Simulation summary

* bare Rh(111), O atom (in C5H7O2; bonded to C, and to 2 Rh of the surface) of the adsorbed product of the step Cu(acac)2 → Cu(acac)* + acac*, coverage 1.01 per nm²: r2SCAN ΔSCF on r2SCAN+rVV10 geometries (remark: not checked against measurements; the product may have lower forms) core-level O 1s binding-energy shift (relative to O bonded to 2 H in gaseous H2O, after adding the adsorbate-free surface's work function) -4.34 eV, initial-state part of the O 1s shift (relative to O bonded to 2 H in gaseous H2O, after adding the adsorbate-free surface's work function) 1.60 eV, final-state (screening) part of the O 1s shift (relative to O bonded to 2 H in gaseous H2O, after adding the adsorbate-free surface's work function) -5.94 eV
* monoclinic HfO₂, S at the O position next to an O vacancy, charge -2, on the O site with 3 Hf at 2.04 to 2.14 Å, atom: O with 4 Hf at 2.02 to 2.37 Å and 1 S at 2.54 Å, 2.5 Å from the defect: PBEsol ΔSCF on r2SCAN geometries (remark: such values missed their lab check) core-level O 1s binding-energy shift (relative to the same site in the perfect crystal) -0.71 eV, core-level O 1s binding-energy shift (relative to the mean over O's sites in the perfect crystal) -0.47 eV
* amorphous mixed oxide of indium, gallium and zinc in the atomic proportions 2:1:1, O atom (neighbours In at 2.12 Å (which has 5 O), In at 2.19 Å (6 O), In at 2.20 Å (6 O), In at 2.24 Å (6 O)), quenched structure 8, no defects: r2SCAN ΔSCF (remark: not checked against measurements; a learned potential made the glass) core-level O 1s binding-energy shift (relative to its element's mean in the defect-free film) -0.19 eV
* amorphous mixed oxide of indium, gallium and zinc in the atomic proportions 1:3:2, O atom (neighbours Ga at 1.82 Å (which has 4 O), Ga at 1.88 Å (4 O), In at 2.11 Å (5 O)), quenched structure 6, no defects: LAK ΔSCF on r2SCAN geometries (remark: not checked against measurements; a learned potential made the glass) core-level O 1s binding-energy shift (relative to its element's mean in the defect-free film) 0.18 eV
* rhombohedral LaAlO3 (R-3c), Mg on Al's site next to a vacancy of O, charge -1, atom: O with 1 Al at 1.85 Å, 1 Mg at 2.01 Å and 4 La at 2.48 to 2.84 Å, 2.0 Å from the defect: PBEsol ΔSCF on r2SCAN geometries (remark: such values missed their lab check) core-level O 1s binding-energy shift (relative to the perfect crystal) -0.46 eV
* a-Al₂O₃/a-SiO₂ stack, O atom (bonded to 1 H at 0.97 Å, 1 Si at 1.68 Å and 1 Al at 2.01 Å; bonded to the added H; 0.5 Å into the amorphous SiO2 from the interface) at an O vacancy with added 2 H (charge +4; 1.4 Å into the amorphous Al2O3 from the interface) in a stack: r2SCAN ΔSCF on HSE06 geometries (remark: atoms' shifts narrowly missed their lab check; one small model of the interface; includes a wider rearrangement of the stack; an unsure alignment; the passivant doesn't stay bonded at the defect; includes this model's interface dipole) core-level O 1s binding-energy shift (relative to the mean line inside the amorphous Al2O3 without the defect) 4.14 eV
* monoclinic ZrO₂, Sr at the Zr position next to an O vacancy, charge -2, on the O site with 3 Zr at 2.05 to 2.16 Å, atom: O with 2 Zr at 1.96 to 2.06 Å and 1 Sr at 2.30 Å, 2.3 Å from the defect: PBEsol ΔSCF on r2SCAN geometries (remark: such values missed their lab check) core-level O 1s binding-energy shift (relative to the same site in the perfect crystal) -0.86 eV, core-level O 1s binding-energy shift (relative to the mean over O's sites in the perfect crystal) -1.08 eV
* Si(100)-(2×1), with one OH and one H on each dimer, and every OH on the same side of the row, O atom (in O2S; bonded to S, and to Si of the surface; one of 2 alike) of reacted SO2 (inserted into a surface Si-Si bond), coverage 0.85 per nm²: r2SCAN ΔSCF on r2SCAN+rVV10 geometries (remark: not checked against measurements; the surface is metastable, as it has a lower form; other products may be lower) core-level O 1s binding-energy shift (relative to O bonded to S in gaseous SO2) -3.23 eV, initial-state part of the O 1s shift (relative to O bonded to S in gaseous SO2) -0.63 eV, final-state (screening) part of the O 1s shift (relative to O bonded to S in gaseous SO2) -2.60 eV
* MgO (Fm-3m), B on Mg's site next to a vacancy of Mg, charge -1, atom: O with 1 B at 1.46 Å and 4 Mg at 2.11 to 2.27 Å, 1.5 Å from the defect: HSE06 ΔSCF on r2SCAN geometries (remark: such values missed their lab check) core-level O 1s binding-energy shift (relative to the perfect crystal) 1.26 eV
* amorphous mixed oxide of indium, gallium and zinc in the atomic proportions 1:2:1, O atom (neighbours Ga at 1.82 Å (which has 4 O), Ga at 1.86 Å (4 O), In at 2.42 Å (5 O); 2.65 Å from the defect) at an O vacancy holding one H (charge -1; as H on metal; the missing O was bonded to 2 In, 1 Ga and 1 Zn; nearest metals Zn at 1.9 Å, In at 2.3 Å, In at 2.3 Å, Ga at 2.5 Å and In at 3.4 Å): HSE06 ΔSCF on r2SCAN geometries (remark: not checked against measurements; a learned potential made the glass; it may ionize in a larger cell; metals trap two of the electrons, and in HSE06 such forms are almost never as stable as charge +1; without the cell's charged background, about 0.2 eV higher per unit of positive charge) core-level O 1s binding-energy shift (relative to its element's mean in the defect-free film) -0.43 eV
* amorphous Ga-Zn mixed oxide with a molar Ga-to-Zn ratio of 1:5, O atom (neighbours Zn at 1.92 Å (which has 3 O), Zn at 1.99 Å (4 O), Zn at 2.00 Å (4 O), Zn at 2.06 Å (3 O); 2.91 Å from the defect) at an O vacancy holding two H (charge 0; as two H on metals; the missing O was bonded to 2 Ga and 1 Zn; nearest metals Ga at 1.8 Å, Zn at 2.0 Å, Ga at 2.8 Å, Zn at 3.2 Å and Zn at 3.3 Å): LAK ΔSCF on r2SCAN geometries (remark: not checked against measurements; a learned potential made the glass; includes a lasting rearrangement of the glass) core-level O 1s binding-energy shift (relative to its element's mean in the defect-free film) 0.61 eV
* amorphous In-Zn mixed oxide with a molar In-to-Zn ratio of 2:1, O atom (of a hydroxyl; neighbours Zn at 1.98 Å (which has 5 O), Zn at 2.19 Å (5 O), In at 2.28 Å (4 O); H at 0.976 Å; 0.98 Å from the defect) at interstitial H (charge -1; as a hydroxyl; nearest metals Zn at 2.5 Å, Zn at 2.7 Å, In at 2.7 Å, In at 3.0 Å and In at 3.0 Å): LAK ΔSCF on r2SCAN geometries (remark: a learned potential made the glass; the structure isn't a minimum in HSE06; it may ionize in a larger cell; metals trap two of the electrons, and in HSE06 such forms are almost never as stable as charge +1; includes a lasting rearrangement of the glass; without the cell's charged background, about 0.2 eV higher per unit of positive charge) core-level O 1s binding-energy shift (relative to its element's mean in the defect-free film) 0.95 eV